Calculated properties

We ran DFT-r2SCAN on TaRu6Ga5 in Cmmm and found that its D(E) averaged from about 0.4 eV below to about 0.4 eV above EF is 0.617 states/eV per atom.

When the N(C) defect (site 1 of 2) in Ti4C3Bi in P63/mmc (4.17% N) is calculated with DFT-r2SCAN, the D(E) averaged from about 0.4 eV below to about 0.4 eV above EF is 0.483 states/eV per atom.

When Nb2PtRh5 in Fmm2 (close pair) is calculated with rev-vdW-DF2 (remark: doubtful: it includes the strain energy of another functional's geometry), the E(pair) − E(isolated defects) is 0.079 eV.

We ran DFT-r2SCAN on LiCrS2 in C2/m and found that its maximum local spin moment is 2.679 μ_B. Experimentally, LiCrS2 (P-3m1) has an ordered moment of 2.26 μB (for Cr, powder neutron diffraction).

When the Ba(Cs) defect (site 1 of 2) in Cs3ReO4 in I-42m (1 in 12) is calculated with DFT-HSE06 (remark: doubtful: it includes the strain energy of another functional's geometry), the substitutional energy is 0.17 eV.

When the K(Ca) defect in CsCaP in P4/nmm (1 in 8) is calculated with DFT-r2SCAN, the calculated largest gap near EF is 1.733 eV and the calculated energy of the lowest unoccupied state relative to the highest occupied state is 0.000 eV.

When Ag2AlBSe4 in I-4 is calculated with DFT-PBEsol (remark: doubtful), the mh* (harmonic average over directions) is 0.704 mₑ.

We ran HISS on the W(Ta) defect (next to 6 Nb and 2 Ta) in Ta3Nb13 in Amm2 (1 in 6) and found that its D(E) averaged from about 0.4 eV below to about 0.4 eV above EF is 1.085 states/eV per atom.

We ran DFT (LDA) on Bi substituting for In in D019 Ti3In in P63/mmc (1 in 6) and found that its D(E) averaged from about 0.4 eV below to about 0.4 eV above EF is 1.293 states/eV per atom.

When the Nb(Ti) defect in Cs2Ag2TiS4 in P42/mcm (1 in 4) is calculated with DFT-PBEsol (remark: doubtful: the moment doesn't fit the electron count, so bands are partly filled on this k-mesh), the net spin magnetisation per cell is 0.778 μ_B and the maximum local spin moment is 0.299 μ_B.

When Al substituting for B (site 3 of 5) in B5N3As2 in Cm (10% Al) is calculated with DFT-r2SCAN, the lattice parameter a is 9.842 Å, the unit cell dimension b is 2.750 Å, the unit cell dimension c is 7.560 Å, the average bond length at the dopant site (2 nearest neighbors) is 1.881 Å and the per-atom volume change ΔV/V0 is 4.912 %.

We ran optPBE-vdW on the (11-20) face of Na2TaVSe4 in P-6m2 (8.6 Å film) (remark: doubtful: it includes the strain energy of another functional's geometry) and found that its surface energy is 0.86 J/m^2.

When the (110) face of NbIr4Al5 in P4/mmm (8.4 Å film) is calculated with SevenNet-l3i5 (machine-learned potential), the surface energy is 1.63 J/m^2.

When MgBi2O6 in P42/mnm is calculated with HISS+SOC, the calculated energy of the lowest unoccupied state relative to the highest occupied state is 2.384 eV.

When Hf5Mn4Ga in P4/mmm is calculated with MACE-MPA-0 (machine-learned potential), the V/N is 16.5 Å3/atom.

We ran DFT-HSE06 on a film, in (010) orientation, of La2C2O (about 9 Å thick (on the ordered crystal's own axes), with N for the outermost C) and found that its calculated electronic band gap is 0.00 eV.